Calculated properties

Crystal  Space group  System  Functional  Result
tetragonal Al1 La2 Na2 Nb2 O10  I4/mmm  -  r2SCAN  density 5.37 g/cm³; cohesive energy 6.31 eV/atom; states at Fermi level 0.066 per eV per atom
tetragonal Al1 B1 O4 Sr1  I-4  -  HSEsol  net moment 0.00 μB/atom
Ta2NbO3  P4/mmm  -  r2SCAN  net moment 0.00 μB/atom
rhombohedral Ca3MnN3 (calcium manganese nitride)  R-3c  -  r2SCAN  density 3.25 g/cm³; energy above competing phases 137 meV/atom; cohesive energy 4.31 eV/atom; states at Fermi level 0.22 per eV per atom
monoclinic Ag1 Cs2 S3 Ta1 Te1  Cc  -  r2SCAN+rVV10  density 4.73 g/cm³; energy above competing phases 45 meV/atom; cohesive energy 4.24 eV/atom
Cd3(BO3)2  Pnnm  (101) surface  the study of adsorption in HSE06+D4 (starting from r2SCAN's structures)  adsorption energy of H2O by HSE06+D4 -0.86 eV
AlSi2S  P-3m1  -  HSE06  energy of formation -0.49 eV/atom
orthorhombic AuHf23O48 (gold hafnium oxide)  Imm2  -  HSE06  calculated band gap 2.62 eV
monoclinic Ca7MgCd2O10 (calcium magnesium cadmium oxide)  Cm  -  HSE06  calculated band gap 3.99 eV
orthorhombic molybdenum sulfoselenide  Pnnm  -  r2SCAN  bulk modulus 38 GPa
monoclinic Bi2Hf35Sn11O96 (bismuth hafnium tin oxide)  P2  -  r2SCAN  volume 12.3 Å³/atom
cubic Cu3Sn2Ta2O12 (copper tin tantalum oxide)  Pn-3  (100)-oriented surface  r2SCAN+U  ionization energy 5.91 eV